* CuO3Y [Pbcm], compare: mixture: PBEsol against the same mixture relaxed again energy in PBEsol above the mixture of its competing phases 5 meV per atom
* InTe(100) [Fm-3m] on AlN(0001)A [P6_3mc], coincidence cell 2: r²SCAN+rVV10 (remark: this method failed a lab check: work of separation) work of separation 2.10 J/m²
* Si0.5Ge0.4375Sn0.0625/Si0.78125Ge0.21875 heterojunction, (001) orientation, at the in-plane lattice constant of Si0.75Ge0.25: HSE06+SOC electron barrier from the first layer into the second -0.108 eV, hole barrier from the first layer into the second 0.413 eV, computed first layer's gap 0.719 eV, computed second layer's gap 1.02 eV
* Zr5Si3 contact on GaP(110): r²SCAN interface energy 0.0704 J/m²
* Pt(110) [Fm-3m]/MgAl2O4(110) [Fd-3m] Schottky contact: r²SCAN+rVV10 with HSE06 band edges (remark: this method failed a lab check: a barrier's change between two metals on one substrate) electron barrier 4.21 eV, hole barrier 3.06 eV
* CuSe2(010) [Pnnm]/BaF2(111) [Fm-3m] Schottky contact: r²SCAN+rVV10 with HSE06 band edges (remark: this method failed a lab check: a barrier's change between two metals on one substrate) electron barrier 4.82 eV, hole barrier 4.01 eV
* NiGe(101) [Pnma] on LaOF(101) [P4/nmm]: r²SCAN+rVV10 (remark: this method failed a lab check: work of separation) work of separation 1.02 J/m²
* LiTaO3(10−10) covered by TiN(001): r²SCAN+rVV10 spacing 1.80 Å
* AlSb(110) [F-43m] on a ZnGa2O4(110) [Fd-3m] substrate: r²SCAN+rVV10 with HSE06 band edges valence offset (film less substrate) 3.71 eV, conduction offset (film less substrate) 0.841 eV
* Al(110) [Fm-3m] on KTaO3(110) [Pm-3m], coincidence cell 2: r²SCAN+rVV10 shortest distance across 1.76 Å, interface dipole 0.182 eV
* Al3Ho2Pt [P6_3/mmc]: r²SCAN density 8.85 g/cm³, states at Fermi level 0.702 per eV per atom
* RuO2(100) [P4_2/mnm] on Pt2Si(101) [I4/mmm], coincidence cell 2: r²SCAN+rVV10 work of separation 1.55 J/m², shortest distance across 1.66 Å, contact potential 0.736 eV
* CdBr2(0001) [P6_3mc] [4H polytype] on a PtS(100) [P4_2/mmc] substrate, coincidence cell 2: r²SCAN+rVV10 with HSE06 band edges valence offset (film less substrate) -3.53 eV, conduction offset (film less substrate) -1.21 eV
* O3Te [P321]: r²SCAN+rVV10 net magnetic moment 0.00 μB/atom
* Ca4As2O(001) [I4/mmm] on a CuI(110) [F-43m] substrate: r²SCAN+rVV10 with HSE06 band edges valence offset (film less substrate) 0.339 eV, conduction offset (film less substrate) -0.358 eV
* TaS2–ML antimonene interface: r²SCAN+rVV10 unrelaxed work of separation 0.313 J/m², spacing 3.26 Å, work function of the contact 6.11 eV, change of vacuum level on adding the sheet -1.01 eV